{"formula": "MgPt3", "sg": "R-3m, no. 166", "case": "(02-21) facet", "xc": "r2SCAN", "E_surf [J/m²]": 1.23}
{"formula": "Bi2CuSbO4(TeO3)2", "sg": "P-1", "case": "(110) surface", "xc": "r2SCAN", "E_surf [J/m²]": 0.30}
{"formula": "Mg34SiTe36", "sg": "P-4m2, no. 115", "case": "(112) facet", "xc": "r²SCAN+rVV10", "E_surf [J/m²]": 0.54}
{"formula": "ZnBe3Te4", "sg": "Pmn2_1, no. 31", "case": "(210) facet", "xc": "r2SCAN", "E_surf [J/m²]": 0.35}